Simulation summary

formula; symmetry; system; theory; remark; result
rearranged configuration of the OH-covered amorphous InGaZnO4 surface after exchange of 0.9 OH groups per nm² for Cl; -; lateral cell area of 1.16 nm²; r2SCAN+rVV10; "from a provisional projection; one patch of a glass that a learned potential made"; "mean Cl-In ICOHP (added Cl bonded to 1 In) -5.31 eV; mean Cl-In bond order ICOBI (added Cl bonded to 1 In) 0.71"
HfO2 (polar orthorhombic, No. 29) doped with Sc and Nb on 3.12% and 3.12% of the cation sites respectively; -; stress-free, single Hf30ScNbO64 special quasirandom structure, collective polarization reversal through the nonpolar tetragonal intermediate; DFT (r2SCAN); "the same calculation in r2SCAN+rVV10 missed its lab check; real films switch at far lower fields"; "intrinsic coercive field from the path's steepest slope (forward) 17.8 MV/cm; intrinsic coercive field from the path's steepest slope (backward) 16.7 MV/cm"
ZrO2:Lu (Pca2₁, 6.25% cation-site substitution, 1.56% of O sites vacant for charge balance); -; ε_biax = -2%, (001) film, one Zr30Lu2O63 SQS, monodomain, axes: 1 long, 3 along P (P = 0 in fluorite); DFT (r2SCAN); "not checked against measurements; functionals disagree widely"; piezoelectric constant e33 -0.59 C/m²
adsorbed SiH2Cl2 on Ni–Si-terminated NiSi(010) (lattice constants ordered b < a < c); -; -; detailed balance with unit sticking on optB88-vdW//rev-vdW-DF2; the same calculation in rev-vdW-DF2 missed its lab check on binding energies; "log10 of the desorption rate constant in s⁻¹ (200 °C) 8.0; log10 of the desorption rate constant in s⁻¹ (300 °C) 9.5; log10 of the desorption rate constant in s⁻¹ (400 °C) 10.5"
electron-induced heterolytic cleavage of an isolated SnH2Br molecule into Br⁻ and the ion–neutral complex SnH2⁺; -; -; CCSD(T)//ωB97X-D3(BJ); not checked against measurements; thermochemical threshold energy at 0 K 6.73 eV
gas-phase dissociative ionization e⁻ + BMe(NEtMe) → BMe + NEtMe⁺ (rearranged) + 2 e⁻; -; -; B2GP-PLYP-D3(BJ)//ωB97X-D3(BJ); not checked against measurements; thermochemical threshold energy at 0 K 9.36 eV
amorphous Ga-Zn mixed oxide with a molar Ga-to-Zn ratio of 1:1; -; "Ga atom (bonded to 4 O; 2.84 Å from the defect) at interstitial H (charge -1; as a hydroxyl; nearest metals Ga at 2.4 Å, Zn at 2.4 Å, Ga at 2.7 Å, Ga at 2.8 Å and Ga at 2.8 Å)"; DFT (r2SCAN); "such values missed their lab check; a learned potential made the glass; metals trap two of the electrons, and in HSE06 such forms are almost never as stable as charge +1; includes a lasting rearrangement of the glass; the sign means little, as η is near 1"; "quadrupole coupling C_Q of ⁷¹Ga -9.8 MHz; field-gradient asymmetry η 0.93"
niobium (Nb); Im-3m, No. 229; unsupported nanowire of diameter 0.79 nm with its axis along [100], made, 9 atoms/cell; PBEsol on rescaled r2SCAN geometries; not checked against measurements; "excess energy over the bulk crystal (0 K) 1.448 eV/atom; excess energy per nominal surface area (0 K) 2.57 J/m²"
bare Si(001)-2×1; -; band of the antisymmetric Ge-H stretch of GeH3 bonded to Si (2 modes per cell) at the reacting site after the step GeH4(g) → GeH3* + H* (at the two atoms of one dimer (bare Si and bare Si)), lateral cell size 2.4 nm²; DFT-PBEsol; "not checked against measurements; the product may have lower forms"; infrared intensity (per cell, field normal to the surface) 17 km/mol
clean (111) facet of Cu; -; "reaction [C2H5O]* + Hf(NEtMe)4 → NEtMe* + [C2H5O]Hf(NEtMe)3 (Hf(NEtMe)4 = tetrakis(ethylmethylamido)hafnium) at a full inhibitor layer of ethanol (bound by EtOH → C2H5O* + ½ H2; 4.7 per nm²), less one molecule per cell,, 1.48 nm² supercell, gas pressure 10 Pa"; transition-state theory on rev-vdW-DF2//r2SCAN+rVV10; "not checked against measurements; with estimated vibrations"; "log10 of the net rate per site in s⁻¹, ignoring competing reactions (150 °C) -9.4; log10 of the net rate per site in s⁻¹, ignoring competing reactions (250 °C) -8.5; log10 of the net rate per site in s⁻¹, ignoring competing reactions (350 °C) -7.8"
a-SiO2 with OH coverage of 4.1 nm⁻²; -; "C atom (bonded to 3 H and C; C-C 1.53 Å; one of 2 alike) of intact adsorbed Hf(NEtMe)4, adsorbed at an areal density of 0.69/nm²"; r2SCAN ΔSCF on r2SCAN+rVV10 geometries; "its lab check passed, but had no case like this; one small patch, and a learned potential made the glass; the surface is metastable, as it has a lower form; at best metastable, as a reacted form is lower"; core-level C 1s binding energy (from the vacuum level of the adsorbate-free surface, calibrated to one measured line) 290.37 eV
amorphous MoO3, OH coverage 4.1 nm⁻² (native MoOx model); -; "reaction O-H* + MoO2Cl2 → O-MoO2Cl* + HCl at a full inhibitor layer of (dimethylamino)trimethylsilane (bound by SiMe3(NMe2) + H* → SiC3H9* + C2H7N; 2.7 per nm²), 1.46 nm² supercell, gas pressure 10 Pa"; transition-state theory on rev-vdW-DF2//r2SCAN+rVV10; "not checked against measurements; a surface atom is drawn up, over an unknown barrier; from a constrained structure, not a true saddle; one patch of a glass that a learned potential made; the products lie above the transition state; with estimated vibrations"; "log10 of the net rate per site in s⁻¹, ignoring competing reactions (250 °C) -1.0; log10 of the net rate per site in s⁻¹, ignoring competing reactions (400 °C) -1.0; log10 of the net rate per site in s⁻¹, ignoring competing reactions (550 °C) -1.0"